{"compound": "B20 MnSi", "observed": "ordered moment = 0.4 μB (B20, for Mn, approximate, low-temperature helical phase)", "method": "BLYP", "density of states within about 0.2 eV of the Fermi level [states/eV per atom]": 0.632, "spin polarisation near the Fermi level [%]": -45.22, "largest spin moment on one atom [μB]": 0.998}
{"compound": "Mg2NiZnSn2", "space_group": "R3m", "system": "(11-20) surface, 8.7 Å film", "method": "DFT (PBEsol)", "density of states within about 0.2 eV of the Fermi level [states/eV per atom]": 0.509}
{"compound": "CsZr2As2(100) slab", "space_group": "No. 139", "system": "9.1 Å thick film", "method": "DFT (PBE)", "density of states within about 0.2 eV of the Fermi level [states/eV per atom]": 0.638}
{"compound": "MnFePdNi(110) slab", "space_group": "No. 25", "system": "4.3 Å thick film", "method": "DFT (PBEsol)", "density of states within about 0.2 eV of the Fermi level [states/eV per atom]": 0.920, "spin polarisation near the Fermi level [%]": -55.57, "largest spin moment on one atom [μB]": 3.673}